According to hybrid DFT (HSE06), MgScZnNi [F-43m] has a density of states within about 0.2 eV of the Fermi level of 0.499 states/eV per atom, a mean Fermi velocity of 6.634 10⁵ m/s, a shear modulus (Hill average) of 40.89 GPa, a Young's modulus (Hill average) of 105.6 GPa, an elastic constant C11 of 118.6 GPa and an elastic constant C12 of 67.16 GPa. According to AM05, GaSbNP [P3m1, No. 156] (lattice parameters set to GaAlNP values) has a density of states within about 0.2 eV of the Fermi level of 0.256 states/eV per atom. According to hybrid DFT (HSE06), Sr2Cu [Pnnm] (on the lattice of Sr2Au) has a density of states within about 0.2 eV of the Fermi level of 0.618 states/eV per atom. At the rev-vdW-DF2 level, RhPdO2 [R-3m] (-2% uniaxial strain along [11-20]) shows a density of states within about 0.2 eV of the Fermi level of 0.172 states/eV per atom and a mean Fermi velocity of 5.123 10⁵ m/s.